DFT results

Calculations on orthorhombic Sn2CdBeSb2As2 (space group No. 42) with r2SCAN yield a mean Sb NN distance of 2.451 Å.
Calculations on K6B2SbAsP2 (space group P1) with r2SCAN yield a mean Sb NN distance of 2.100 Å.